DFT results

With r2SCAN ΔSCF on r2SCAN+rVV10 geometries, we obtain for a C atom (in CH3; bonded to 3 H, and to Si of the surface) of reacted Pt(MeCp)Me3 (split into C9H15Pt (on N and Si) and H (on N)) on β-Si$_3$N$_4$ (0001) surface without adsorbates (adsorbed at an areal density of 0.67/nm²) (remark: not checked against measurements; the surface is metastable, as it has a lower form; other products may be lower) a core-level C 1s binding-energy shift (relative to C bonded to 3 H and Pt in gaseous Pt(MeCp)Me3) of 0.71 eV, an initial-state part of the C 1s shift (relative to C bonded to 3 H and Pt in gaseous Pt(MeCp)Me3) of 1.62 eV and a final-state (screening) part of the C 1s shift (relative to C bonded to 3 H and Pt in gaseous Pt(MeCp)Me3) of -0.91 eV.
With PBEsol ΔSCF on r2SCAN+rVV10 geometries, we obtain for a C atom (bonded to 3 H and C; one of 2 alike) of intact adsorbed acetylacetone (enol) on clean (010) face of orthorhombic NiSi (Pnma, shortest axis b) (adsorbed at an areal density of 0.89/nm²) (remark: not checked against measurements; the thin slab distorts; the surface is metastable, as it has a lower form) a core-level C 1s binding-energy shift (relative to C bonded to 3 H and C in gaseous Hacac, a mean over 2 such atoms, after adding the adsorbate-free surface's work function) of -1.22 eV.
With RPBE ΔSCF on r2SCAN+rVV10 geometries, we obtain for a C atom (in C4F4; bonded to C, and to 3 Al of the surface) of reacted hexafluorobutadiene (split into 2 × F (on Al) and C4F4 (on Al)) on adsorbate-free Al (111) facet (adsorbed at an areal density of 0.91/nm²) (remark: not checked against measurements; other products may be lower) a C 1s binding energy shift with respect to C bound to 2 F and another C in gaseous C$_4$F$_6$ (adsorbate-free surface's work function added) of -9.29 eV.
With PBEsol ΔSCF on r2SCAN+rVV10 geometries, we obtain for a C atom (bonded to 3 H and N; one of 4 alike) of intact adsorbed W(NtBu)2(NMe2)2 on OH-terminated amorphous Al$_2$O$_3$ (7.2 OH nm⁻²) (adsorbed at an areal density of 0.45/nm²) (remark: not checked against measurements; one small patch, and a learned potential made the glass; the surface is metastable, as it has a lower form; at best metastable, as a reacted form is lower) a shift in C 1s binding energy relative to C bonded to 3 H and N in gaseous BTBMW of -0.89 eV.
With HSE06 ΔSCF on r2SCAN+rVV10 geometries, we obtain for a C atom (in C11H24N3Zr; bonded to 3 H and N; C-N 1.45 Å; one of 2 alike) of reacted ZrCp(NMe2)3 (turned into C11H24N3Zr (with H from the slab, on O)) on Si(100)-2×1 surface saturated with H–Si–Si–OH dimers, all oriented the same way within a row (adsorbed at an areal density of 0.85/nm²) (remark: not checked against measurements; the surface is metastable, as it has a lower form; other products may be lower) a shift in C 1s binding energy from that of C bonded to 3 H and N in tris(dimethylamido)cyclopentadienylzirconium vapour of -1.45 eV.
Calculations on a C atom (in C5MoO5; bonded to O and Mo, and to 3 Ni of the surface; one of 3 alike) of reacted Mo(CO)6 (split into C5MoO5 (on Ni) and CO (on Ni)) on bare Ni(111) (coverage 1.20 per nm²) with RPBE ΔSCF on r2SCAN+rVV10 geometries (remark: not checked against measurements; other products may be lower) yield a C 1s core-level shift (work function of the adsorbate-free surface added) with respect to C bound to O and Mo in gaseous molybdenum hexacarbonyl of -2.97 eV.
With HSE06 ΔSCF on r2SCAN geometries, we obtain for Pt on C's site in C (Fd-3m) (charge +2, atom: C with 3 C at 1.50 to 1.51 Å and 1 Pt at 1.85 Å, 1.9 Å from the defect) (remark: such values missed their lab check; one k-point can split like atoms by about 0.3 eV) a ΔBE(C 1s) vs. defect-free bulk of 1.89 eV.
Calculations on a C atom (bonded to 3 H and N) of intact adsorbed HNEtMe on adsorbate-free Cu (111) facet (adsorbed at an areal density of 1.14/nm²) with RPBE ΔSCF on r2SCAN+rVV10 geometries (remark: not checked against measurements) yield a core-level C 1s binding-energy shift (relative to C bonded to 3 H and N in gaseous HNEtMe, after adding the adsorbate-free surface's work function) of -0.84 eV.
Calculations on a C atom (in C12H33HfN4; bonded to 2 H, N and C; C-N 1.49 Å, C-C 1.52 Å; one of 2 alike) of reacted Hf(NEtMe)4 (turned into C12H33HfN4 (with H from the slab, on O)) on (111) facet of In$_2$O$_3$ in the bixbyite structure, hydroxylated to 3.4 bridging OH per nm² (adsorbed at an areal density of 0.56/nm²) with PBEsol ΔSCF on r2SCAN+rVV10 geometries (remark: not checked against measurements; other products may be lower) yield a shift in C 1s core binding energy relative to carbon attached to 2 H, N and another C in Hf(NMeEt)4 gas of -0.47 eV.
With RPBE ΔSCF on r2SCAN+rVV10 geometries, we obtain for a C atom (bonded to H, 2 C and Ru; C-C 1.50 Å, C-Ru 2.16 Å) of intact adsorbed RuCp2 on adsorbate-free Ir (111) facet (adsorbed at an areal density of 0.98/nm²) (remark: not checked against measurements; partly dissociated, with a bond stretched by over 18%; at best metastable, as a reacted form is lower) a C 1s core-level shift relative to C bonded to H, 2 C and Ru in gas-phase RuCp2 (adsorbate-free surface's work function added) of -1.08 eV.
Calculations on a C atom (in C2H5S; bonded to 3 H and C) of reacted EtSH (split into C2H5S (on Zn) and H2O (with OH from the slab, with no bond to the surface)) on hydroxylated wurtzite ZnO(10$\bar{1}$0) with 3.0 terminal OH, 3.0 bridging OH and 3.0 H$_2$O per nm² (adsorbed at an areal density of 0.75/nm²) with HSE06 ΔSCF on r2SCAN+rVV10 geometries (remark: not checked against measurements; other products may be lower) yield a C 1s binding energy shift relative to C bonded to 3 H and C in gas-phase ethanethiol of -1.60 eV.
Calculations on a C atom (bonded to H and 2 C, and to 3 W of the surface; one of 2 alike) of intact adsorbed MgCp2 on bare W(110) (coverage 0.88 per nm²) with RPBE ΔSCF on r2SCAN+rVV10 geometries (remark: not checked against measurements; partly dissociated, with a bond stretched by over 18%) yield a core-level C 1s binding-energy shift (relative to C bonded to H, 2 C and Mg in gaseous MgCp2, after adding the adsorbate-free surface's work function) of -0.47 eV.
With PBEsol ΔSCF on r2SCAN+rVV10 geometries, we obtain for a C atom (in C6H12NSi2; bonded to 3 H and Si; C-Si 1.86 Å) of reacted SiMe3(NHSiMe3) (split into C6H12NSi2 (on Ti) and 7 × H (on Ti)) on adsorbate-free Ti (0001) facet (adsorbed at an areal density of 0.84/nm²) (remark: not checked against measurements; other products may be lower; the hole is probably overscreened in this small cell; a charge-transfer final state, so the main line may lie higher) a core-level C 1s binding-energy shift (relative to C bonded to 3 H and Si in gaseous SiMe3(NHSiMe3), after adding the adsorbate-free surface's work function) of -0.38 eV.
Calculations on a C atom (in C2H6Al; bonded to 3 H and Al; one of 2 alike) of the adsorbed product of the step O-H* + AlMe3 → O-AlMe2* + CH4 on hydroxylated SnO$_2$(110) surface of rutile carrying 4.7 terminal plus 4.7 bridging OH per nm² (adsorbed at an areal density of 0.78/nm²) with HSE06 ΔSCF on r2SCAN+rVV10 geometries (remark: not checked against measurements; the product may have lower forms) yield a C 1s XPS chemical shift vs. gas-phase Al(CH3)3 (its C bonded to 3 H and Al) of -1.39 eV.
Calculations on a C atom (bonded to 4 Si at 1.85 to 2.15 Å; 3.0 Å from the defect's centre; 3.8 Å into the 4H-SiC from the interface) at a C vacancy (charge -2; 6.9 Å into the 4H-SiC from the interface) in a stack of SiO$_2$ on (11$\bar{2}$0) 4H-SiC with PBEsol ΔSCF on HSE06 geometries (remark: atoms' shifts narrowly missed their lab check; one small model of the interface) yield a ΔE$_B$(C 1s) relative to the mean E$_B$ inside the 4H-SiC without the defect of -1.26 eV, a C 1s initial-state shift with respect to the average binding energy in the interior of the 4H-SiC without the defect of -1.05 eV and a C 1s final-state shift with respect to the mean line in the interior of pristine 4H-SiC of -0.21 eV.
Calculations on a C atom (bonded to O and Co; one of 6 alike) of intact adsorbed dicobalt hexacarbonyl tert-butylacetylene on surface-hydroxylated m-HfO$_2$($\bar{1}$11) (2.3 OH_t and 2.3 OH_br per nm²) (adsorbed at an areal density of 0.76/nm²) with r2SCAN ΔSCF on r2SCAN+rVV10 geometries (remark: not checked against measurements; less sure, as electrons probably drifted into a level that the hole pulls down) yield a core-level C 1s binding-energy shift (relative to C bonded to O and Co in gaseous CCTBA, a mean over 6 such atoms) of -0.04 eV and a final-state (screening) part of the C 1s shift (relative to C bonded to O and Co in gaseous CCTBA, a mean over 6 such atoms) of -0.86 eV.
Calculations on a C atom (bonded to 3 H and N; one of 8 alike) of intact adsorbed Ti(NMe2)4 on hydroxylated ($\bar{1}$11) surface of monoclinic ZrO$_2$ with 4.5 bridging OH groups per nm² (adsorbed at an areal density of 0.75/nm²) with r2SCAN ΔSCF on r2SCAN+rVV10 geometries (remark: not checked against measurements; a bond of the surface opens) yield a core-level C 1s binding-energy shift relative to C bonded to 3 H and N in gaseous Ti(NMe2)4, a mean over 8 such atoms of -0.84 eV, an initial-state part of the C 1s shift (relative to C bonded to 3 H and N in gaseous Ti(NMe2)4, a mean over 8 such atoms) of 0.43 eV and a final-state (screening) part of the C 1s shift (relative to C bonded to 3 H and N in gaseous Ti(NMe2)4, a mean over 8 such atoms) of -1.27 eV.
With r2SCAN ΔSCF on r2SCAN+rVV10 geometries, we obtain for a C atom (bonded to 2 H, C and S) of intact adsorbed EtSH on β-Ga$_2$O$_3$ (010) surface without adsorbates (adsorbed at an areal density of 0.73/nm²) (remark: not checked against measurements; the surface is metastable, as it has a lower form; at best metastable, as a reacted form is lower) a ΔE$_B$(C 1s) vs. C bonded to 2 H, C and S in the free CH3CH2SH molecule of 0.18 eV, an initial-state part of the C 1s shift (relative to C bonded to 2 H, C and S in gaseous EtSH) of 1.48 eV and a final-state (screening) part of the C 1s shift (relative to C bonded to 2 H, C and S in gaseous EtSH) of -1.30 eV.
Calculations on a C atom (in C9H24N3Ti; bonded to 3 H and N; C-N 1.47 Å; one of 2 alike) of reacted Ti(NEtMe)4 (split into C9H24N3Ti (on Si and Ti) and C3H8N (on Ti)) on bare C54-TiSi2(001) (coverage 0.64 per nm²) with RPBE ΔSCF on r2SCAN+rVV10 geometries (remark: not checked against measurements; the thin slab distorts; the surface is metastable, as it has a lower form; other products may be lower) yield a core-level C 1s binding-energy shift (relative to C bonded to 3 H and N in gaseous Ti(NEtMe)4, a mean over 4 such atoms, after adding the adsorbate-free surface's work function) of -1.57 eV.
With HSE06 ΔSCF on r2SCAN+rVV10 geometries, we obtain for a C atom (in C12H33N4Ti; bonded to 3 H and N; one of 4 alike) of reacted Ti(NEtMe)4 (turned into C12H33N4Ti (with H from the slab, on O)) on α-cristobalite SiO2(101) with 4.9 single silanols per nm² (coverage 0.61 per nm²) (remark: not checked against measurements; other products may be lower) a core-level C 1s binding-energy shift (relative to C bonded to 3 H and N in gaseous Ti(NEtMe)4, a mean over 4 such atoms) of 0.02 eV.
Calculations on a C atom (bonded to 3 H and C; one of 6 alike) of intact adsorbed SiH2(NHtBu)2 on adsorbate-free Mo (110) facet (adsorbed at an areal density of 0.65/nm²) with RPBE ΔSCF on r2SCAN+rVV10 geometries (remark: not checked against measurements; at best metastable, as a reacted form is lower) yield a core-level C 1s binding-energy shift (relative to C bonded to 3 H and C in gaseous SiH2(NHtBu)2, after adding the adsorbate-free surface's work function) of -1.00 eV.
Calculations on a C atom (bonded to 3 H and N; one of 8 alike) of intact adsorbed Zr(NMe2)4 on clean (110) surface of GaAs (adsorbed at an areal density of 0.74/nm²) with r2SCAN ΔSCF on r2SCAN+rVV10 geometries (remark: not checked against measurements) yield a C 1s XPS binding-energy shift referenced to the 8-atom mean for C bonded to 3 H and N in gaseous Zr[N(CH3)2]4 of 0.19 eV, an initial-state part of the C 1s shift (relative to C bonded to 3 H and N in gaseous Zr(NMe2)4, a mean over 8 such atoms) of 1.40 eV and a final-state contribution to the C 1s core-level binding-energy shift relative to C bonded to 3 H and N in gas-phase Zr(NMe2)4, averaged over 8 such atoms of -1.21 eV.
Calculations on a C atom (in C2H6Al; bonded to 3 H and Al; one of 2 alike) of the adsorbed product of the step S-H* + AlMe3 → S-AlMe2* + CH4 on zinc-blende ZnS(110), with one H2S for each top Zn, a third of them split into SH and H (coverage 0.82 per nm²) with HSE06 ΔSCF on r2SCAN+rVV10 geometries (remark: not checked against measurements; the surface is metastable, as it has a lower form; the product may have lower forms) yield a C 1s XPS chemical shift vs. gas-phase Al(CH3)3 (its C bonded to 3 H and Al) of -1.37 eV.
With r2SCAN ΔSCF on r2SCAN+rVV10 geometries, we obtain for a C atom (bonded to 3 H and N; one of 6 alike) of intact adsorbed SiH(NMe2)3 on clean CoSi$_2$(111) surface with Si–Co–Si trilayer termination (adsorbed at an areal density of 0.91/nm²) (remark: not checked against measurements; at best metastable, as a reacted form is lower; the hole is probably overscreened in this small cell) a C 1s CLS (ref.: C bonded to 3 H and N in SiH(NMe2)3 gas, WF of adsorbate-free surface added) of 0.27 eV.
Calculations on C replacing P paired with C replacing P in zinc-blende indium phosphide (F$\bar{4}$3m, cubic) (charge +2, atom: C with 1 C at 1.26 Å and 1 In at 2.32 Å, part of the defect) with r2SCAN ΔSCF (remark: such values missed their lab check; one k-point can split like atoms by about 0.3 eV) yield a C 1s XPS chemical shift vs. C on the P site (q = -1) of 2.26 eV, an initial-state C 1s binding-energy shift with respect to the C_P defect with charge -1 of 1.50 eV and a C 1s XPS shift due to final-state effects (referenced to carbon substituting for phosphorus in the -1 charge state) of 0.76 eV.
With r2SCAN ΔSCF on r2SCAN+rVV10 geometries, we obtain for a C atom (bonded to 2 H and 2 C; one of 2 alike) of intact adsorbed BuSH on clean (100) surface of germanium with p(2×2) ordering of buckled dimers (adsorbed at an areal density of 0.78/nm²) (remark: not checked against measurements) a core-level C 1s binding-energy shift (relative to C bonded to 2 H and 2 C in gaseous BuSH, the lower in binding energy of 2 such) of -0.68 eV, an initial-state part of the C 1s shift (relative to C bonded to 2 H and 2 C in gaseous BuSH, the lower in binding energy of 2 such) of 0.79 eV and a final-state (screening) part of the C 1s shift (relative to C bonded to 2 H and 2 C in gaseous BuSH, the lower in binding energy of 2 such) of -1.47 eV.
With all-electron r2SCAN ΔSCF on r2SCAN+rVV10 geometries, we obtain for a C atom (bonded to H and 2 C; one of 2 alike) of gaseous thiophene (molecule in isolation) a C 1s XPS peak shift in binding energy, referenced to C with 4 bonded H neighbours in CH$_4$ vapour of -0.42 eV.
Calculations on a C atom (in C5H7O2, which has no bond to the surface; bonded to 3 H and C; one of 2 alike) of reacted acetylacetone (enol) (split into C5H7O2 (with no bond to the surface) and H (on N)) on AlN(10$\bar{1}$0) fully covered with Al-NH$_2$ and N-H groups (one NH$_2$ per top Al, one H per top N) (adsorbed at an areal density of 1.08/nm²) with PBEsol ΔSCF on r2SCAN+rVV10 geometries (remark: not checked against measurements; other products may be lower) yield a core-level C 1s binding-energy shift relative to C bonded to 3 H and C in gaseous Hacac, a mean over 2 such atoms of -1.82 eV.
With r2SCAN ΔSCF on r2SCAN+rVV10 geometries, we obtain for a C atom (in C4H8O; bonded to H, O and C, and to O of the surface) of reacted butanal (turned into C4H9O2 (with OH from the slab, on Ti)) on hydroxyl-covered anatase TiO$_2$(001) with a terminal OH density of 4.7 × 10¹⁴ cm⁻² (adsorbed at an areal density of 0.78/nm²) (remark: not checked against measurements; the real surface's full reconstruction is left out; other products may be lower) a core-level C 1s binding-energy shift (relative to C bonded to H, O and C in gaseous butanal) of -0.40 eV, an initial-state part of the C 1s shift (relative to C bonded to H, O and C in gaseous butanal) of 1.36 eV and a final-state (screening) part of the C 1s shift (relative to C bonded to H, O and C in gaseous butanal) of -1.76 eV.
With r2SCAN ΔSCF on r2SCAN+rVV10 geometries, we obtain for a C atom (in C2H5Zn; bonded to 3 H and C) of reacted ZnEt2 (split into C2H5Zn (on Ru) and C2H5 (on Ru)) on (2×2)-O_hcp/Ru(0001) at θ_O = 0.25 (adsorbed at an areal density of 0.57/nm²) (remark: not checked against measurements; other products may be lower) a C 1s core-level shift vs. C bonded to 3 H and C in gaseous DEZ (adsorbate-free surface work function added) of -1.15 eV, an initial-state part of the C 1s shift (relative to C bonded to 3 H and C in gaseous ZnEt2, after adding the adsorbate-free surface's work function) of 0.62 eV and a final-state (screening) part of the C 1s shift (relative to C bonded to 3 H and C in gaseous ZnEt2, after adding the adsorbate-free surface's work function) of -1.77 eV.
Calculations on Al on Si's site next to Cl on C's site in 4H-SiC (P63mc) (4H polytype, charge +2, on the Si site with 4 C at 1.88 to 1.89 Å and the C site with 4 Si at 1.89 Å, atom: C with 3 Si at 1.85 to 1.88 Å and 1 Al at 1.91 Å, 1.9 Å from the defect) with HSE06 ΔSCF on r2SCAN geometries (remark: such values missed their lab check) yield a carbon 1s core-electron binding energy minus its value at the same site in the defect-free lattice of 0.15 eV and a ΔE$_B$(C 1s) relative to the perfect-crystal C site average of 0.13 eV.
Calculations on a C atom (in C5H16NSi, which has no bond to the surface; bonded to 3 H and Si; C-Si 1.87 Å) of reacted SiMe3(NMe2) (turned into C5H16NSi (with H from the slab, with no bond to the surface)) on GaN(0001) with 75% OH and 25% H$_2$O on the top-layer Ga sites (adsorbed at an areal density of 0.95/nm²) with HSE06 ΔSCF on r2SCAN+rVV10 geometries (remark: not checked against measurements; the slab has an unscreened polarization field; the surface is metastable, as it has a lower form; other products may be lower) yield a C 1s core-level shift relative to C bonded to 3 H and one Si in gas-phase SiMe3(NMe2) of 1.14 eV.